DFT results

crystal; space group; functional; volume [Å^3/atom]
MgPb3S3Se; Cm; HSE06; 25
radium telluride; Fm-3m; PET-MAD-S 1.6 (machine-learned potential); 48